Crystal & System & Theory & Remark & Result \\
\hline
H/Si(110) at a coverage of one H on every top-layer Si atom & etch step (*Si)(*SiH)2SiH + NH3(g) → (*Si)(*SiH)SiH(NH2) + *SiH2 (NH3 breaking the Si-Si chain bond), simulation box with 1.25 nm² in-plane area & r2SCAN+rVV10 & its k-points omit Γ, so the gap may be too wide & slab valence band maximum (VBM) including surface states, relative to vacuum, before reaction -5.31 eV; position of the slab's lowest empty level prior to reaction, with the vacuum level set to zero -3.23 eV \\
(0001) surface of β-Si$_{3}$N$_{4}$ terminated by NH$_{2}$ (6.0 nm⁻²) and NH (6.0 nm⁻²) & etch step (*N)2(*NH)Si(OCH3) + HF(g) + H2O(g) → (*N)2SiF(OCH3)···*NH2 + H2O(g) (HF adding across the Si-N back bond (to *NH), with H2O as the proton's relay), simulation box with 1.50 nm² in-plane area & r2SCAN+rVV10 & - & slab valence band maximum (VBM) including surface states, relative to vacuum, before reaction -4.30 eV; position of the slab's lowest empty level prior to reaction, with the vacuum level set to zero -0.53 eV; top of the slab's occupied states relative to vacuum at the end of the step, with any evolved gas removed -4.34 eV; bottom of the slab's unoccupied states relative to vacuum at the end of the step, with any evolved gas removed -0.67 eV \\
α-quartz SiO2(0001) with 9.7 geminal silanols per nm² & etch step (*O)2SiF2 + H2(g) → (*O)SiHF2 + *OH (H2 breaking the Si-O back bond), 1.44 nm² cell & r2SCAN+rVV10 & - & slab valence band maximum (VBM) including surface states, relative to vacuum, before reaction -8.17 eV; position of the slab's lowest empty level prior to reaction, with the vacuum level set to zero -1.95 eV; dipole change Δμ per cell along the outward surface normal (TS minus starting surface) 0.05 e Å \\
clean TiO$_{2}$ anatase (101) & etch step COF2(g) → COF (on 1 O and 1 Ti) + F (on 1 Ti) (COF2 breaking its C-F bond), simulation box with 1.16 nm² in-plane area & r2SCAN+rVV10 & - & slab valence band maximum (VBM) including surface states, relative to vacuum, before reaction -7.85 eV; position of the slab's lowest empty level prior to reaction, with the vacuum level set to zero -4.97 eV; dipole change Δμ per cell along the outward surface normal (adsorbed-product state minus starting surface) -0.25 e Å \\
a-Si$_{2}$N$_{2}$O with coverages of 1.7 nm⁻² for NH$_{2}$, 3.4 nm⁻² for OH and 3.4 nm⁻² for NH & etch step (*N)(*O)2Si(NH2) + HF(g) + H2O(g) → (*N)(*O)2SiF + H2O(g) + NH3(g) (HF replacing NH2, with H2O as the proton's relay), Si site, starting coordination 2 O (1.63, 1.64 Å) + 2 N (1.71, 1.72 Å), rupture of the 1.71 Å bond, lateral cell area 1.18 nm² & r2SCAN+rVV10 & one patch of a glass that a learned potential made; one site of one small amorphous model; the surface is metastable, as it has a lower form & slab valence band maximum (VBM) including surface states, relative to vacuum, before reaction -5.58 eV; position of the slab's lowest empty level prior to reaction, with the vacuum level set to zero -1.15 eV \\
hydroxylated monoclinic HfO2(-111), with 2.3 terminal OH and 2.3 bridging OH per nm², after replacing 4.6 OH per nm² by F & 1.31 nm² cell & HSE06//r2SCAN+rVV10 & - & E$_{HOMO}$ of the slab (vs. vacuum level) -8.07 eV; absolute conduction band edge energy of the slab (vacuum scale) -2.08 eV \\
clean MgO(100) surface & periodic surface cell, 1.41 nm² in area & HSE06-D3(BJ)//r2SCAN+rVV10 & - & E$_{HOMO}$ of the slab (vs. vacuum level) -6.10 eV; absolute conduction band edge energy of the slab (vacuum scale) -1.22 eV \\